First-principles data

- a bilayer of WSSe (S-W-Se from the bottom) on WSSe (Se-W-S from the bottom) in AbA AbA stacking, under a vertical pressure of 4 GPa, sites lettered from the bottom, anions in capitals: LDA (remark: not checked against measurements) ΔH relative to AbA BcB 218.68 meV per unit cell, interlayer distance between facing atomic planes 3.240 Å
- a bilayer of MoSSe (S-Mo-Se from the bottom) on MoSSe (Se-Mo-S from the bottom) with its upper layer shifted 5/12 of the cell's long diagonal from AbA AbA stacking, under a vertical pressure of 1 GPa, sites lettered from the bottom, anions in capitals, AbA BcB is at 1/3: r²SCAN+rVV10 (remark: not checked against measurements) ΔH relative to AbA BcB 12.30 meV per unit cell, interlayer distance between facing atomic planes 3.005 Å, potential step (top vacuum minus bottom vacuum) -53.5 mV